Computed values

compound & space group & case & observed & theory & remark & result \\
\hline
Cu1 P3 Si2 & P3m1, No. 156 & Ge substituting for P (next to 4 Si), 1 in 12 & - & PBE & - & lattice parameter along the a axis 3.751 Å; lattice parameter c 9.230 Å; average bond length at the dopant site (4 nearest neighbors) 2.383 Å; atomic volume change ΔΩ/Ω0 1.408 % \\
Ge1 N4 Si2 & P2₁/m, No. 11 & neutral N-site vacancy (site 2 of 4), 28-atom cell, from the pure elements & - & WC & doubtful: it includes the strain energy of another functional's geometry & ΔEf 4.39 eV \\
palladium phosphide Pd₃P & Pnma, No. 62 & Te substituting for P, 1 in 8 & - & PBEsol & - & mean density of states in a window of roughly ±0.4 eV centred on EF 0.386 states/eV per atom \\
Sc2Ge2S5 & P-3m1 & sheet, 2 layers & - & rev-vdW-DF2 & - & electron affinity (EA) 5.19 eV \\
barium strontium titanium oxide Ba₂SrTi₃O₉ & Cmmm, No. 65 & - & - & PBEsol & - & cell volume per atom 12.3 Å3/atom \\
Bi1 Sb1 Te2 & P3m1, No. 156 & neutral Te-site vacancy (site 1 of 6), 36-atom cell, from the pure elements & - & PBE+D3(BJ) & doubtful & ΔEf 1.93 eV \\
zincblende aluminium phosphide & - & - & - & PBEsol+D3(BJ) & - & cell volume per atom 20.1 Å3/atom \\
ordered Ga₀.₅In₀.₅P & Pm, No. 6 & - & - & PBEsol & - & ΔEf -0.28 eV per atom \\
ZnCdSe2 & R3m & neutral Cd vacancy, 28-atom cell, from the pure elements & - & vdW-DF-C09 & doubtful: it includes the strain energy of another functional's geometry & ΔEf 2.63 eV \\
Cd1 Hg1 S2 Se2 Zn2 & Pm, No. 6 & Bi substituting for Hg, 1 in 4 & - & r²SCAN & doubtful & substitution energy 1.34 eV \\
FeSbAs & Pmn21 & neutral Fe vacancy, 24-atom cell, from the pure elements & - & PBE & - & ΔEf 1.47 eV \\
LaB6 & Pm-3m & - & - & r2SCAN+D3(BJ) & - & mean density of states in a window of roughly ±0.2 eV centred on EF 0.123 states/eV per atom \\
Cu2 S2 Se2 W1 & Cmm2, No. 35 & - & - & PBE+D3(BJ) & - & lattice parameter along the a axis 7.572 Å; cell length b 7.842 Å; lattice parameter c 5.214 Å; density ρ 5.717 g/cm^3; nearest-neighbor distance averaged over all atoms 2.296 Å; average interlayer distance d 5.214 Å \\
zinc telluride (ZnTe) & F-43m, No. 216 & - & hole mass 0.65 m_e (zincblende, 300 K) & RPBE & - & hole effective mass mh* harmonically averaged over directions 0.185 mₑ \\
Ca-Mg compound CaMg₂ & P6₃/mmc, No. 194 & - & - & r²SCAN & - & theoretical band-gap energy 0.00 eV \\
GST-225 (Ge₂Sb₂Te₅) & Cm, No. 8 & neutral Ge-site vacancy (site 1 of 2), 36-atom cell, from the pure elements & - & PBEsol & - & ΔEf 0.75 eV \\